DFT results

crystal & symmetry & expt. & method & result \\
\hline
Ag3MnF8 & C222 & - & HSE06 hybrid DFT & magnitude of the largest Mn magnetic moment within atomic spheres 2.69 μ_B; magnitude of the largest Ag magnetic moment within atomic spheres 0.31 μ_B; magnitude of the largest F magnetic moment within atomic spheres 0.14 μ_B \\
monoclinic Cu$_3$Pb$_2$Cl$_8$ & C2/m & - & HSE06 hybrid DFT & magnitude of the largest Cu magnetic moment within atomic spheres 0.63 μ_B \\
triclinic UTl$_2$K$_3$S$_6$ & P$\bar{1}$ & - & HSE06 hybrid DFT & magnitude of the largest U magnetic moment within atomic spheres 1.11 μ_B \\
trigonal RhAgRbCl$_6$ & P312 & - & HSE06 hybrid DFT & magnitude of the largest Ag magnetic moment within atomic spheres 0.40 μ_B \\
trigonal Zn$_2$Li$_4$F$_9$ & P$\bar{3}$c1 & - & HSE06 hybrid DFT & magnitude of the largest Zn magnetic moment within atomic spheres 0.14 μ_B; magnitude of the largest F magnetic moment within atomic spheres 0.11 μ_B \\
trigonal RuFe$_2$Ba$_3$O$_9$ & P$\bar{3}$m1 & - & HSE06 hybrid DFT & magnitude of the largest Fe magnetic moment within atomic spheres 4.04 μ_B; magnitude of the largest Ru magnetic moment within atomic spheres 1.18 μ_B; magnitude of the largest O magnetic moment within atomic spheres 0.13 μ_B \\
trigonal Pt$_2$SrBa$_3$O$_9$ & P$\bar{3}$m1 & - & HSE06 hybrid DFT & magnitude of the largest Pt magnetic moment within atomic spheres 0.43 μ_B; magnitude of the largest O magnetic moment within atomic spheres 0.16 μ_B \\
trigonal CoF$_3$ & P3$_1$21 & CoF3 (R-3c): ordered moment 4.4 μB (for Co, 4.2 K) & HSE06 hybrid DFT & magnitude of the largest Co magnetic moment within atomic spheres 3.16 μ_B \\
monoclinic Cu$_2$Ag$_2$AsO$_6$ & C2/m & - & HSE06 hybrid DFT & magnitude of the largest Cu magnetic moment within atomic spheres 0.99 μ_B; magnitude of the largest O magnetic moment within atomic spheres 0.23 μ_B \\
cubic AgNa$_6$Br$_8$ & Fm$\bar{3}$m & - & HSE06 hybrid DFT & magnitude of the largest Ag magnetic moment within atomic spheres 0.30 μ_B; magnitude of the largest Br magnetic moment within atomic spheres 0.11 μ_B \\
trigonal RhAgIO$_6$ & P$\bar{3}$1c & - & HSE06 hybrid DFT & magnitude of the largest Rh magnetic moment within atomic spheres 0.48 μ_B; magnitude of the largest Ag magnetic moment within atomic spheres 0.13 μ_B \\
monoclinic CeO$_2$H$_2$Cl & P2$_1$/m & - & HSE06 hybrid DFT & magnitude of the largest Ce magnetic moment within atomic spheres 0.95 μ_B \\